First-principles data

Compound & Symmetry & System & Functional & Remark & (+1/0) CTL above the VBM [eV] & (+1/0) CTL below the CBM [eV] \\
\hline
cubic Ti$_{3}$Zn$_{2}$O$_{8}$ & - & substitutional chlorine impurity at the oxygen site, site 24e at 0.11 0.14 0.39 & r2SCAN with HSE06 band edges & further charges may be stable & 3.92 & 0.50 \\
Na$_{3}$As (trisodium arsenide) & P6$_{3}$/mmc & hydrogen interstitial defect & HSE06 hybrid DFT & - & 0.74 & 0.00 \\